formula	case	theory	remark	reaction energy (electronic) [eV]	Δ<sub>r</sub>G at 200 °C, p<sub>i</sub> = 1 bar for every gas [eV]	Δ<sub>r</sub>G at 300 °C, p<sub>i</sub> = 1 bar for every gas [eV]	Δ<sub>r</sub>G at 400 °C, p<sub>i</sub> = 1 bar for every gas [eV]
reaction Ru(acac)3(g) + 3/2 H2(g) → Ru(s) + 6 C2H4(g) + 3 CO2(g)	acac: acetylacetonate	RPBE//rev-vdW-DF2	this method missed its lab check, putting depositions too far uphill	0.64	-4.63	-5.67	-6.69
reaction Rh(cod)Cp(g) + 26 H2O(g) → Rh(s) + 13 CO2(g) + 69/2 H2(g)	cod: 1,5-cyclooctadiene	RPBE//rev-vdW-DF2	this method missed its lab check, putting depositions too far uphill	10.41	-6.31	-8.53	-10.84
reaction MoO2(acac)2(g) + 12/7 Al(CH3)3(g) → Mo(s) + 12/7 Al(acac)(CH3)2(g) + 2/7 Hacac(g) + 3/7 CHCCCH(g) + 2 H2O(g)	Hacac: acetylacetone (enol), acac: acetylacetonate	rev-vdW-DF2	this method missed its lab check, putting depositions too far uphill	-0.40	-1.40	-1.62	-1.82